Calculated properties

Calculations on In3GaP2Sb2 [C2/m] (using the In3GaAs2Sb2 cell parameters) with GGA-PBEsol (remark: without LO-TO splitting) yield a top zone-centre optical mode of 201 cm^-1.

With GGA-PBEsol, we obtain for Zn2STe [R3m] (remark: without LO-TO splitting) a top zone-centre optical mode of 298 cm^-1.

With optB88-vdW, we obtain for PtTe5 [Cmmm] (remark: without LO-TO splitting) a top zone-centre optical mode of 157 cm^-1.

With GGA-PBEsol, we obtain for Lu2AsTe [R3m] (remark: without LO-TO splitting) a top zone-centre optical mode of 207 cm^-1.

With PET-OMat-S (machine-learned potential), we obtain for AgCuHgSiTe4 [I-4] (remark: without LO-TO splitting) a top zone-centre optical mode of 326 cm^-1.

Calculations on Si4GeSn3 [Pmm2] (at 1 GPa) with r2SCAN meta-GGA (remark: without LO-TO splitting) yield a top zone-centre optical mode of 439 cm^-1.

With r2SCAN meta-GGA, we obtain for TiMo2Cr [P4/mmm] (remark: without LO-TO splitting) a top zone-centre optical mode of 308 cm^-1.

Calculations on In5Sb3As2 [C2] with GGA-PBEsol (remark: without LO-TO splitting) yield a top zone-centre optical mode of 209 cm^-1.

Calculations on AgAl3Bi2Te2 [P-4m2] with PET-MAD-S 1.6 (machine-learned potential) (remark: without LO-TO splitting) yield a top zone-centre optical mode of 330 cm^-1.

With r2SCAN+D3(BJ), we obtain for TaNbCSe2 [P3m1] (remark: without LO-TO splitting) a top zone-centre optical mode of 577 cm^-1.

Calculations on AlPO4 [P2_1] (+1.2% biaxial strain parallel to (001)) with GGA-PBEsol (remark: without LO-TO splitting) yield a top zone-centre optical mode of 1243 cm^-1.

Calculations on MgYZn2Ga [I-4m2] (using the MgYZn2Pb cell parameters) with HSE06 hybrid DFT (remark: without LO-TO splitting) yield a top zone-centre optical mode of 224 cm^-1.

Calculations on InAl3SbAs3 [P3m1] (-1.5% biaxial strain parallel to (10-10)) with GGA-PBEsol (remark: without LO-TO splitting) yield a top zone-centre optical mode of 374 cm^-1.

Calculations on Ba4CaTe5 [I4/mmm] (+2.4% biaxial strain parallel to (110)) with PET-OMat-S (machine-learned potential) (remark: without LO-TO splitting) yield a top zone-centre optical mode of 143 cm^-1.

With r2SCAN+D3(BJ), we obtain for YSF [Pnma] (-3% biaxial strain parallel to (001)) (remark: without LO-TO splitting) a top zone-centre optical mode of 484 cm^-1.

Calculations on InSiTe3 [P-31m] (+1.6% biaxial strain in the (0001) plane) with rVV10 (remark: without LO-TO splitting) yield a top zone-centre optical mode of 454 cm^-1.